Computed values

| Compound | Case | Theory | Remark | Log10 of the rate constant of the reaction from the adsorbed state in s⁻¹ (250 °C) |
|---|---|---|---|---|
| clean Ru(0001) surface | reaction Co(CO)3(NO) → Co(CO)3(NO)* (between the inhibitors) at a full inhibitor layer of (dimethylamino)trimethylsilane (bound by SiMe3(NMe2) → SiC5H14N* + ½ H2; 1.9 per nm²), surface cell area 1.57 nm², p = 10 Pa | transition-state theory on rev-vdW-DF2//r2SCAN+rVV10 | not checked against measurements; from a constrained structure, not a true saddle; the inhibitors move aside, over an unknown barrier; the top may be a constrained point on the way into the layer; with estimated vibrations | 3.0 |